## zinc blende SiGe, Re at the Si position (ReSi), an ordered alloy, charge +1, spin 1, about Td symmetry, nucleus: Ge with 3 Si at 2.41 Å and 1 Re at 2.46 Å, 2.46 Å from the atom with the most spin, mean of 4 alike
HSE06 hybrid DFT results
remark: a mean over unlike nuclei or directions
spin-up minus spin-down electron count in the atom's Voronoi cell: -0.023 electrons
spin-up minus spin-down s occupation in the atom's PAW sphere: -0.008 electrons
p contribution to the site's PAW-sphere spin magnetisation: -0.045 electrons
d-orbital spin population in the atom's PAW sphere: 0.012 electrons

## BAs (F-43m), in shear on (001) along [100], other stresses relaxed
r2SCAN meta-GGA results
interatomic distance of the most elongated B-As neighbor pair at 0% applied shear strain: 2.072 Å
interatomic distance of the most elongated B-As neighbor pair at 1.4% applied shear strain: 2.079 Å
interatomic distance of the most elongated B-As neighbor pair at 3.5% applied shear strain: 2.090 Å
interatomic distance of the most elongated B-As neighbor pair at 7% applied shear strain: 2.109 Å
interatomic distance of the most elongated B-As neighbor pair at 10.5% applied shear strain: 2.130 Å
interatomic distance of the most elongated B-As neighbor pair at 14% applied shear strain: 2.153 Å

## a-HfO$_2$ (6.7 F/nm²), C atom (bonded to 2 H, C and Al; C-C 1.54 Å, C-Al 2.01 Å) of intact adsorbed AlEt3, adsorbed at an areal density of 0.84/nm²
HSE06 ΔSCF on r²SCAN+rVV10 geometries results
remark: its lab check passed, but had no case like this; one small patch, and a learned potential made the glass; the surface is metastable, as it has a lower form
C 1s core-level binding energy (CLBE, from the surface's pre-adsorption vacuum level, aligned to one measured peak): 288.90 eV

## acid hydrolysis of the Zn–S bond in the ZnS cluster model Zn(OH)(H$_2$O)$_2$-SH by aqueous H$_3$O⁺, explicit solvation by 3 extra waters, 1 molar etchant, hydrolytic mechanism
ωB97M-V/SMD//B3LYP-D4 results
remark: this method missed its lab check; the metal has fewer neighbors than in many solids, so may react far more easily than its film; the metal may hold too few waters; ωB97M-V's barriers on metals are below measured ones
Gibbs free energy barrier at 25 °C (largest rise from the reactants or any preceding minimum): 55.6 kJ/mol
base-10 logarithm of the per-bond Eyring rate in s⁻¹ at 25 °C and an etchant concentration of 1 mol L⁻¹: 3.1

## an O vacancy with added H near the interface of orthorhombic HfO2(100) on amorphous SiO2, 0.3 Å into the orthorhombic HfO2 from interface 1
HSE06 hybrid DFT results
remark: one site in one model; the passivant doesn't stay bonded at the defect; its depth differs with its charge; this method missed its lab check
29Si isotropic hyperfine interaction at the main spin-bearing atom, charge state 0: 10.4 MHz

## 4H-SiC (P6$_3$mc), F-Si pair (FC–SiC), 4H polytype, charge -1, on the C site with 4 Si at 1.89 Å, atom: F with 1 Si at 1.60 Å, part of the defect
HSE06 ΔSCF on r²SCAN geometries results
remark: such values missed their lab check, which had only other elements
F 1s binding energy minus that of fluorine substituting for carbon in charge state +1: -2.04 eV

## Nb_3 on clean Ti-terminated TiN(111), lowest-lying isomer found, unreacted with the support
DFT (PBEsol) results
remark: the same calculation in r2SCAN+rVV10 missed its lab check; includes a change of the slab's own moment; the program warned about an electronic state; the slab's magnetism may be an artefact
adatom detachment energy (one atom, final state an isolated adatom): 0.98 eV
per-atom atomisation energy of the adsorbed cluster into gas-phase atoms, leaving the clean slab: 6.77 eV

## a 2-atom Ni cluster on β-Si3N4(10-10) with 4.5 NH2 and 4.5 NH per nm², lowest form found, unreacted with the surface
DFT (PBEsol) results
remark: the same calculation in r2SCAN+rVV10 missed its lab check; may include a change of the surface itself; an atom lies within the surface; rests on an intact structure that is metastable against reacting with the surface
energy per atom to break the cluster up completely into isolated adatoms on the surface: 0.21 eV
adatom detachment energy (one atom, final state an isolated adatom): 0.42 eV
energy per atom relative to the bulk metal: 2.66 eV
per-atom atomisation energy of the adsorbed cluster into gas-phase atoms, leaving the clean slab: 2.80 eV

## Pt(111) surface with a 1/4 ML (2×2) oxygen overlayer in fcc hollow sites, C atom (in C9H9O3Ru; bonded to O and Ru, and to Pt of the surface; C-O 1.17 Å, C-Ru 2.18 Å, C-surface Pt 2.02 Å) of the adsorbed product of the step Ru(dmbd)(CO)3 → C9H9O3Ru* + H* (Ru(dmbd)(CO)3 dissociates at a C-H bond of one of the diene's methyls; dmbd = 2,3-dimethylbutadiene), adsorbed at an areal density of 0.94/nm²
r²SCAN ΔSCF on r²SCAN+rVV10 geometries results
remark: not checked against measurements; the program warned about the relaxation's electronic state; the product may have lower forms
shift in carbon 1s binding energy, after adding the work function of the surface without adsorbates, from that of carbon bonded to oxygen and ruthenium in Ru(dmbd)(CO)$_3$ vapor: -1.63 eV
initial-state part of the C 1s shift (relative to C bonded to O and Ru in gaseous Ru(dmbd)(CO)3, after adding the adsorbate-free surface's work function): 1.06 eV
final-state (screening) part of the C 1s shift (relative to C bonded to O and Ru in gaseous Ru(dmbd)(CO)3, after adding the adsorbate-free surface's work function): -2.69 eV

## cleavage of chlorine from surface-bound SiCl$_2$F, with SiClF and Cl both staying adsorbed, on Mo$_5$Si$_3$(110) terminated by silicon
r²SCAN+rVV10//rev-vdW-DF2 results
remark: not checked against measurements
reaction energy with each species adsorbed separately: -0.74 eV

## reaction AlCl3* → AlCl2* + Cl* on Al-terminated γ-TiAl(110) precovered with 8.8 Cl per nm², periodic surface cell of 1.37 square nanometres
rev-vdW-DF2 results
remark: this method missed its lab check on clean surfaces' barriers; the layer has a lower arrangement that the search missed; the surface itself rearranges; the layer rearranges into a higher form than its reference, and a lower one may exist; the search may have missed a lower arrangement of the layer; may include a further rebuilding of the surface; the layer is metastable; only an estimate, as no saddle converged
E$_{TS}$ − E(gas-phase reactant): 0.36 eV
transition-state destabilisation relative to the clean surface, both energies referenced to the gas (positive = less stable): 2.14 eV

## RuAl (Pm$\bar{3}$m), Re dissolved, rich limits from the elemental reference phases or the onset of spontaneous vacancy formation, neglecting secondary compound phases
optB86b-vdW on r²SCAN geometries results
remark: the same calculation in r2SCAN missed its lab check; this route is in doubt
Ru-rich equilibrium activation enthalpy of diffusion via V_Ru, with its most stable site as the zero of energy: 5.25 eV
equilibrium E$_a$ for Al-vacancy-assisted diffusion from the ground-state site, Ru-rich: 6.78 eV
equilibrium E$_a$ for Ru-vacancy-assisted diffusion from the ground-state site, Al-rich: 2.54 eV
Al-rich equilibrium activation enthalpy of diffusion via V_Al, with its most stable site as the zero of energy: 9.10 eV